First-principles data

NaSr3Br7 [Cmcm, no. 63]
functional: r²SCAN+rVV10
conduction-band density-of-states effective mass: 0.37 mₑ
effective density of states in the conduction band at room temperature: 5.5e+18 cm⁻³
energy separation between the two lowest conduction bands: 0.61 eV
mh*: 1.4 mₑ
mdh*: 6.8 mₑ
valence-band effective DOS at room temperature: 4.4e+20 cm⁻³

LaPt2CuGa [I-4m2, no. 119]
functional: DFT (r2SCAN)
plasma frequency: 5.08 eV
root-mean-square Fermi velocity: 6.59 ×10⁵ m/s
interconnect figure of merit ρλ: 13.0 ×10⁻¹⁶ Ω m²
minimum plasma frequency: 4.10 eV
highest plasma frequency ωp in any direction: 5.50 eV
best-axis ρλ: 11.0 ×10⁻¹⁶ Ω m²